{"formula": "cubic silicon", "sg": "No. 227", "case": "interstitial Ti at the perfect 60° dislocation, Burgers vector 1/2⟨110⟩, line along ⟨110⟩, glide plane (111), core structure: glide set, with a 5/7 ring and its core atoms paired along the line, one defect per 15.4 Å of line", "xc": "r2SCAN", "shortest interatomic distance from Ti in the bulk crystal (charge state +1) [Å]": 2.47, "Löwdin charge of Ti in the bulk, charge state +1 [e]": 0.51, "Hirshfeld magnetic moment of Ti in the bulk in charge state +1 [μB]": 1.41}
{"formula": "cubic silicon carbide", "sg": "No. 216", "case": "Ti on Si's site at the C core of the 90° Shockley partial, Burgers vector 1/6⟨112⟩, line along ⟨110⟩, glide plane (111), core structure: glide set, with the double-period reconstruction, one defect per 12.3 Å of line", "xc": "r2SCAN", "shortest bond length of Ti at the dislocation core in the 0 charge state [Å]": 1.96, "Löwdin atomic charge of Ti at the dislocation core (defect charge state 0) [e]": 1.18, "distance from the dislocation core center to the most stable site, q = 0 [Å]": 0.7, "excess Voronoi volume, in the undecorated dislocation core, of the lowest-energy site for defect charge 0 [%]": 5.1}
{"formula": "cubic indium phosphide", "sg": "No. 216", "case": "Ti on In's site at the In core of the 30° Shockley partial, Burgers vector 1/6⟨112⟩, line along ⟨110⟩, glide plane (111), core structure: glide set, with its core atoms paired along the line, one defect per 16.7 Å of line", "xc": "r2SCAN", "shortest bond length of Ti at the dislocation core in the 0 charge state [Å]": 2.43, "Löwdin atomic charge of Ti at the dislocation core (defect charge state 0) [e]": 0.91, "Hirshfeld magnetic moment of Ti at the dislocation core in charge state 0 [μB]": 0.86, "distance from the dislocation core center to the most stable site, q = 0 [Å]": 3.3, "excess Voronoi volume, in the undecorated dislocation core, of the lowest-energy site for defect charge 0 [%]": -0.6}